Simulation summary

We ran r²SCAN on LiMg2Ni2Sb2 (I-42d) and found that its ρ is 5.96 g/cc, its energy above the lowest-energy combination of other phases is 44 meV atom⁻¹, its cohesive energy of the solid is 3.22 eV per atom and its DOS(EF) is 0.26 per eV per atom.

When monoclinic Zn3P2F2 (P2, No. 3) is calculated with r2SCAN+rVV10, the ρ is 4.39 g/cc, the energy above the lowest-energy combination of other phases is 59 meV atom⁻¹ and the cohesive energy of the solid is 3.21 eV per atom.

When tetragonal SrPo6Te2 (P4/nmm, No. 129) is calculated with r²SCAN, the ρ is 7.96 g/cc, the energy above the lowest-energy combination of other phases is 42 meV atom⁻¹, the cohesive energy of the solid is 2.58 eV per atom and the DOS(EF) is 0.35 per eV per atom.

When hexagonal ScNbTe2 (P6_3/mmc, No. 194) (treated as non-magnetic) is calculated with r2SCAN+rVV10, the ρ is 7.19 g/cc, the cohesive energy of the solid is 4.71 eV per atom and the DOS(EF) is 0.663 per eV per atom.

When LiMgF3 (P-1) is calculated with r²SCAN, the ρ is 2.95 g/cc and the cohesive energy of the solid is 4.72 eV per atom.

We ran r²SCAN on rhombohedral SrU2O7 (R-3m, No. 166) and found that its ρ is 8.40 g/cc and its cohesive energy of the solid is 6.59 eV per atom.

We ran r²SCAN on hexagonal LaOs (P6_3/mmc, No. 194) and found that its ρ is 10.45 g/cc, its energy above the lowest-energy combination of other phases is -32 meV atom⁻¹, its cohesive energy of the solid is 6.20 eV per atom and its DOS(EF) is 0.40 per eV per atom.

When NiGeSe (Pca21) is calculated with r2SCAN+rVV10, the ρ is 7.25 g/cc, the energy above the lowest-energy combination of other phases is 17 meV atom⁻¹, the cohesive energy of the solid is 4.22 eV per atom and the DOS(EF) is 0.05 per eV per atom.

When monoclinic SiHBr (C2/m, No. 12) is calculated with r2SCAN+D4, the ρ is 2.73 g/cc.

When BaGaH (R-3m) is calculated with r²SCAN, the ρ is 4.70 g/cc, the energy above the lowest-energy combination of other phases is 35 meV atom⁻¹, the cohesive energy of the solid is 2.98 eV per atom and the DOS(EF) is 0.27 per eV per atom.

When BeAl2Si2 (I-42d) is calculated with PBE, the ρ is 2.12 g/cc, the energy above the lowest-energy combination of other phases is 215 meV atom⁻¹, the cohesive energy of the solid is 3.73 eV per atom and the DOS(EF) is 0.14 per eV per atom.

When Ba4Ge (Pm-3m) is calculated with r²SCAN, the ρ is 3.51 g/cc, the cohesive energy of the solid is 2.65 eV per atom and the DOS(EF) is 0.36 per eV per atom.

When Ni5SiB2 (I4/mcm) is calculated with r²SCAN, the ρ is 7.65 g/cc, the energy above the lowest-energy combination of other phases is 31 meV atom⁻¹, the cohesive energy of the solid is 5.40 eV per atom and the DOS(EF) is 0.45 per eV per atom.

When BaPt2Sb2 (P4/nmm) is calculated with r2SCAN+rVV10, the ρ is 10.68 g/cc, the cohesive energy of the solid is 4.90 eV per atom and the DOS(EF) is 0.54 per eV per atom.

When cubic Cs2RbBiF6 (Fm-3m, No. 225) is calculated with r²SCAN, the ρ is 4.74 g/cc, the energy above the lowest-energy combination of other phases is 19 meV atom⁻¹ and the cohesive energy of the solid is 3.79 eV per atom.

We ran r2SCAN+rVV10 on Hg3S2I2 (Imma) and found that its ρ is 6.98 g/cc, its energy above the lowest-energy combination of other phases is -14 meV atom⁻¹ and its cohesive energy of the solid is 1.91 eV per atom. In the lab, Hg3S2I2 (Imma) shows a density of 7.045 g/cm³ (orthorhombic, X-ray density).